Simulation summary

Q: What does r2SCAN give for cubic CaSiO3 perovskite (Pm-3m)?
A: The electron density of states mass is 0.39 m_e, the effective density of conduction states at 300 K is 6.1e+18 per cm³, the distance to the next conduction band is 0.76 eV, the hole mass is 1.5 m_e, the hole density of states mass is 3.9 m_e and the effective density of valence states at 300 K is 2e+20 per cm³.